Computed values

amorphous SiO2 with 4.1 OH per nm², reaction O-H* + Mo(C6H6)2 → O-Mo(C6H6)(C6H6·H)* at a full inhibitor layer of (dimethylamino)trimethylsilane (bound by SiMe3(NMe2) + H* → SiC3H9* + C2H7N; 2.8 per nm²), less one molecule per cell,, 1.45 nm² cell by optB88-vdW//r2SCAN+rVV10 (remark: not checked against measurements; one patch of a glass that a learned potential made; the slab has a lower form) -> activation energy from the adsorbed state 2.10 eV
β-Si3N4(0001) with surface group densities of 6.0 nm⁻² (OH) and 6.0 nm⁻² (NH), reaction N-H* + Mo(NMe2)4 → N-Mo(NMe2)3* + HNMe2 (Mo(NMe2)4 = tetrakis(dimethylamido)molybdenum), in-plane cell area 1.50 nm² by r2SCAN+rVV10 (remark: this method missed its lab check on barriers; a higher saddle may lie on the way; an unconfirmed saddle; its electronic state is in doubt; the slab has a lower form) -> activation energy from the adsorbed state 1.24 eV, TS energy relative to separated reactants 0.34 eV
Cl-covered Si(110), reaction GeH4(g) + Cl* → H* + GeH3Cl(g) (exchange with a surface group; the two bonds swap partners) at a surface Si atom, 1.25 nm² cell by HSE06-D3(BJ)//r2SCAN+rVV10 (remark: not checked against measurements; includes the strain of a crowded layer) -> activation barrier relative to the adsorbed state 2.33 eV, transition state energy with respect to the isolated reactants 2.12 eV, Eb,rev referenced to the adsorbed products 2.61 eV, overall energy barrier including desorption (largest rise from any state to a later one) 2.33 eV
H-covered 4H-SiC(0001) with bilayer steps, apart from the reacting sites, reaction PH3(g) → PH2* + H* (dissociative adsorption; PH2 goes to the Si atom and H to the C atom) at an atom of a step's edge and the lower terrace's nearest (bare C and bare Si), in-plane supercell area 2.62 nm² by rev-vdW-DF2//r2SCAN+rVV10 (remark: r2SCAN+rVV10 missed its lab check on barriers) -> activation barrier relative to the adsorbed state 0.11 eV, transition state energy with respect to the isolated reactants -1.36 eV, reverse barrier height Eb,rev 2.14 eV
bare (10-10) surface of wurtzite ZnO, etch step *OH + *OH → *O + H2O(g) (H2O forming from OH and a neighbouring OH; once the site has reacted with 2 HCl), 1.34 nm² slab cell by rev-vdW-DF2//r2SCAN+rVV10 (remark: not checked against measurements; the initial surface may have a lower form) -> activation energy 1.78 eV, reverse barrier height referenced to the adsorbed products 0.82 eV
2×1 reconstruction of the Si0.5Ge0.5 (100) surface terminated with one hydrogen per dimerized atom, reaction Ge-H* + BCl3 → Ge-Cl* + BHCl2, in-plane cell area 1.22 nm² by HSE06-D3(BJ)//r2SCAN+rVV10 (remark: r2SCAN+rVV10 missed its lab check on barriers; one random arrangement of the alloy) -> activation energy from the adsorbed state 0.44 eV, TS energy relative to separated reactants 0.05 eV